First-principles data

Calculations on the gas-phase reaction HfCl3(NMe2) → HfCl3 + NMe2 with r2SCAN-D4//PBE0-D3(BJ) (remark: not checked against measurements) yield a bond dissociation enthalpy at 298 K of 381.7 kJ/mol.
With ωB97M(2)//PBE0-D3(BJ), we obtain for the gas-phase reaction Al(NEtMe)3 → Al(NEtMe)2 + NEtMe (remark: not checked against measurements) a bond dissociation enthalpy at 298 K of 385.2 kJ/mol.
With PBE0-D3(BJ), we obtain for the gas-phase reaction GeBr3 → GeBr2 + Br a bond dissociation enthalpy at 298 K of 154.9 kJ/mol and an entropy change of the reaction at 298 K and 1 bar of 125 J/(mol K).
With PBE0-D3(BJ), we obtain for the gas-phase reaction SiMe3Et → SiMe3 + Et a bond dissociation enthalpy at 298 K of 350.9 kJ/mol and an entropy change of the reaction at 298 K and 1 bar of 187 J/(mol K).